- BaCO$_{3}$ (barium carbonate) [Imm2]: rMS-RPBEl E$_{form}$ -2.15 eV atom⁻¹ [experimental value: BaCO3 (witherite, Pnma): formation enthalpy = -2.5212 eV/atom (298 K)]